The (010) face of monoclinic Bi2InO4F in No. 12 (thickness t = 6.8 Å) was studied in vdW-DF-cx, where its ionization potential equals 5.95 eV.
The (001) surface of CoPTe in P213 (11.5 Å film) was studied in DFT (PBEsol), where its ionization potential equals 4.74 eV.
The (010) face of monoclinic Rb2HOCl in No. 11 (thickness t = 8.8 Å) was studied in DFT (PBEsol), where its electron affinity χ equals 1.46 eV.
Within PBEsol+SOC, BaCrS3 in P63/mmc is found to have a DOS within ~0.2 eV of E_F of 0.689 states/eV per atom, a maximum local spin moment of 1.781 Bohr magnetons and a maximum absolute site-resolved orbital moment m_orb of 0.030 Bohr magnetons.
Within r2SCAN meta-GGA, phosphorus replacing oxygen (P_O) in cubic rhenium trioxide (sublattice concentration 1/24) is found to have a DOS within ~0.4 eV of E_F of 0.271 states/eV per atom.
Within r2SCAN meta-GGA, the neutral scandium vacancy (V_Sc) (site 3 of 6) in orthorhombic yttrium scandium gallium nitride YSc6GaN8 in No. 25 (pure-element reservoirs, 32-atom supercell) is found to have a formation energy E_f of 9.54 eV.
The (11-20) face of hexagonal lanthanum rhodium germanide LaRhGe in No. 194 (thickness t = 4.2 Å) was studied in HSE06 hybrid DFT, where its DOS within ~0.2 eV of E_F equals 0.620 states/eV per atom.
Within vdW-DF-C09, the (010) surface of Ni4InSb in Cmcm (8.7 Å film) is found to have a calculated electronic band gap of 0.00 eV.
Within rSCAN, gold replacing molybdenum (Au_Mo) in orthorhombic zirconium molybdenum silicide ZrMoSi in No. 62 (with 25% gold) is found to have a DOS within ~0.4 eV of E_F of 0.508 states/eV per atom.
A sheet of TiPtSe4 in C2/m (3 layers) was studied in HSE12, where its calculated electronic band gap equals 1.26 eV.
Within PBEsol+SOC, gallium replacing zinc (Ga_Zn) (4-fold site) in orthorhombic zinc orthotitanate in No. 74 (sublattice concentration 1/8) (remark: doubtful) is found to have a total magnetic moment per cell of 0.249 Bohr magnetons, a maximum local spin moment of 0.069 Bohr magnetons and a maximum absolute site-resolved orbital moment m_orb of 0.001 Bohr magnetons.
Si substituting for Al in Rh3CuAl2 in P4/mmm (1 in 8) was studied in r²SCAN+SOC, where its DOS within ~0.4 eV of E_F equals 0.474 states/eV per atom.
monoclinic Ni-Cu compound Ni5Cu2 in No. 12 was studied in r2SCAN meta-GGA (remark: doubtful), where its mean atomic volume equals 10.8 A^3/atom.
Niobium replacing hafnium (Nb_Hf) (site 2 of 3) in trigonal Hf3Ti3C2N4 in No. 156 (sublattice concentration 1/12) was studied in r2SCAN meta-GGA, where its DOS within ~0.4 eV of E_F equals 0.304 states/eV per atom.
Mg substituting for In in InBi in P4/nmm (1 in 16) was studied in DFT (PBEsol) (remark: doubtful), where its DOS within ~0.4 eV of E_F equals 0.364 states/eV per atom.
The (100) surface of PtNi4Cu4 in I4/mmm (3.8 Å film) was studied in r2SCAN meta-GGA, where its E_vac − E_F equals 4.33 eV.